DFT results

α-V<sub>5</sub>As<sub>3</sub>(101) slab, outermost layer V, subsurface As by DFT (r2SCAN) => work function 4.12 eV
cubic Laves phase CaPt<sub>2</sub>(111) slab, outermost layer half a plane of Pt, subsurface Ca by DFT (r2SCAN) => work function 3.03 eV
molybdenum hemicarbide (Mo<sub>2</sub>C) (space group P-31m, trigonal), (11-21) surface, outermost layer C, subsurface 3 Mo by DFT (r2SCAN) => work function 4.72 eV [experiment: Mo2C (phase not stated): work function = 4.74 eV]
Sr<sub>13</sub>Si<sub>14</sub>O(100) slab (space group C2/m, monoclinic), outermost layer 2 Sr, subsurface Sr by DFT (r2SCAN) => work function 1.76 eV
intermetallic MnAu<sub>4</sub>(101) slab (space group I4/m, tetragonal), outermost layer Au, subsurface Mn by DFT (r2SCAN) => work function 4.63 eV
intermetallic MoAl<sub>5</sub>(10-10) slab (space group P6<sub>3</sub>22, hexagonal), outermost layer MoAl<sub>3</sub>, subsurface MoAl<sub>3</sub> by DFT (r2SCAN) => work function 4.09 eV
YbMg<sub>2</sub>Sb<sub>2</sub> (ytterbium magnesium antimonide) (space group P-3m1, trigonal), (0001) surface, outermost layer Mg, subsurface Sb by r2SCAN+rVV10 => work function 2.77 eV
intermetallic Sc<sub>4</sub>MgPd<sub>5</sub>(110) slab (space group P4/mmm, tetragonal), outermost layer Sc<sub>4</sub>MgPd<sub>5</sub>, subsurface Sc<sub>4</sub>MgPd<sub>5</sub> by DFT (r2SCAN) => work function 3.70 eV